ThOs2Si2 in I4/mmm, No. 139 | r²SCAN | intraband plasma frequency Ω_p: 4.3 eV | rms Fermi velocity √⟨v_F²⟩: 0.51 ×10⁶ m/s | ω_log: 16 meV | coupling-weighted RMS phonon energy: 23 meV | λ⟨(ħω)²⟩: 180 meV² | energy below which phonons contribute 50% of the EPC constant λ: 12 meV
Zn2GeSiAs4 in I-42m, No. 121, valence-band holes | r2SCAN with spin–orbit coupling (remark: The undoped crystal's own electrons and holes change the coefficient by 10 μV/K or more up to 10¹⁹ per cm³ at 300 K, up to 10²⁰ at 600 K and up to 10²⁰ at 900 K, and the second set's often at heavier doping and lower temperature too. Those values, of which some even have their sign reversed, hang on the overlap, and on giving electrons and holes the same relaxation time. r2SCAN can close a real gap. HSE06 gives these bands a gap of 0.35 eV) | Seebeck coefficient at 300 K and a carrier concentration of 1e+18 cm⁻³: -30 μV/K | Seebeck coefficient at 300 K and a carrier concentration of 1e+19 cm⁻³: 104 μV/K | Seebeck coefficient at 300 K and a carrier concentration of 1e+20 cm⁻³: 104 μV/K | Seebeck coefficient at 300 K and a carrier concentration of 1e+21 cm⁻³: 38 μV/K
K5ThF9 in Cmc2_1, No. 36 | r²SCAN | n_a: 1.436 | refractive index n_b (E ∥ b): 1.442 | n_c: 1.428; vs measured: K5ThF9 (phase not stated): refractive index 1.403 (at 589 nm, middle principal value)
bismuth oxide (Bi2O3) in P6_3mc, No. 186, valence-band holes | HSE06 with spin–orbit coupling | peak thermoelectric power factor per relaxation time at 300 K: 14 ×10¹⁰ W/(m K² s) | peak thermoelectric power factor per relaxation time at 600 K: 21 ×10¹⁰ W/(m K² s) | peak thermoelectric power factor per relaxation time at 900 K: 27 ×10¹⁰ W/(m K² s)
stannite-type copper zinc silicon selenide, valence-band holes | r2SCAN with spin–orbit coupling (remark: The undoped crystal's own electrons and holes change the coefficient by 10 μV/K or more up to 10¹⁸ per cm³ at 900 K, and the second set's often at heavier doping and lower temperature too. Those values hang on the gap, and on giving electrons and holes the same relaxation time. r2SCAN usually makes a gap too narrow. HSE06 gives these bands a gap of 1.50 eV) | peak thermoelectric power factor per relaxation time at 300 K: 14 ×10¹⁰ W/(m K² s) | peak thermoelectric power factor per relaxation time at 600 K: 46 ×10¹⁰ W/(m K² s) | peak thermoelectric power factor per relaxation time at 900 K: 73 ×10¹⁰ W/(m K² s)
ordered Mg0.5Zn0.5Te in R3m, No. 160 | r2SCAN with spin–orbit coupling | intrinsic carrier concentration at 900 K: 7.8e+14 per cm³
cesium hexafluorostannate (Cs2SnF6) in P-3m1, No. 164 | HSE | ε_∞: 2.16 | refractive index n: 1.47 | optical anisotropy Δn: 0.019 | sub-bandgap reflectance: 0.036 | optical polarizability: 11.5 Å³ per formula unit
brownmillerite barium indate | r²SCAN | phonon free energy F_ph(50 K): 47 meV/atom | phonon free energy F_ph(100 K): 44 meV/atom | phonon free energy F_ph(200 K): 29 meV/atom | phonon free energy F_ph(298 K): 5 meV/atom | phonon free energy F_ph(600 K): -109 meV/atom | phonon free energy F_ph(1000 K): -317 meV/atom
CdSc2S4 thiospinel | r²SCAN | phonon free energy F_ph(50 K): 39 meV/atom | phonon free energy F_ph(100 K): 36 meV/atom | phonon free energy F_ph(200 K): 21 meV/atom | phonon free energy F_ph(298 K): -4 meV/atom | phonon free energy F_ph(600 K): -123 meV/atom | phonon free energy F_ph(1000 K): -339 meV/atom
K2CdAu4S4 in Ibam, No. 72 | r²SCAN | root-mean-square displacement of K along one axis at 0 K: 0.069 angstrom | root-mean-square displacement of Cd along one axis at 0 K: 0.049 angstrom | root-mean-square displacement of Au along one axis at 0 K: 0.044 angstrom | root-mean-square displacement of S along one axis at 0 K: 0.056 angstrom
barium tetraborate (BaB4O7) in Pnma, No. 62, free carriers (electrons) | HSE06 with spin–orbit coupling | peak thermoelectric power factor per relaxation time at 300 K: 9.6 ×10¹⁰ W/(m K² s) | peak thermoelectric power factor per relaxation time at 600 K: 19 ×10¹⁰ W/(m K² s) | peak thermoelectric power factor per relaxation time at 900 K: 25 ×10¹⁰ W/(m K² s)
Rb2As3 in Fmmm, No. 69 | r2SCAN+rVV10 | phonon free energy F_ph(50 K): 19 meV/atom | phonon free energy F_ph(100 K): 10 meV/atom | phonon free energy F_ph(200 K): -21 meV/atom | phonon free energy F_ph(298 K): -64 meV/atom | phonon free energy F_ph(600 K): -239 meV/atom | phonon free energy F_ph(1000 K): -531 meV/atom
AgZn2AlS4 in I-42m, at 600 K | r²SCAN | ω at 50% κ_ph accumulation (100 nm grains): 46 cm⁻¹ | ω at 90% κ_ph accumulation (100 nm grains): 125 cm⁻¹
RaAc2PtO5 in P4/mbm, No. 127 | r²SCAN | ω_max: 661 cm⁻¹ | centroid of the phonon DOS: 241 cm⁻¹ | θ_D (from mean phonon frequency): 463 K | largest phonon band gap: 113 cm⁻¹ | zero-point vibrational energy (ZPVE): 44.9 meV/atom | specific heat at constant volume at 298 K: 0.203 kJ/(kg K)
Al4Cr2O9 in P-3c1, No. 165 | r2SCAN+U and HSE06 | max. polar LO freq.: 848 cm⁻¹
Ba2Nd2Fe4O11 in Cmmm, No. 65 | r2SCAN+U and HSE06 | strongest IR peak position: 305 cm⁻¹ | IR intensity of the most intense mode: 2673 km/mol | total infrared absorption intensity: 18813 km/mol | max. polar LO freq.: 736 cm⁻¹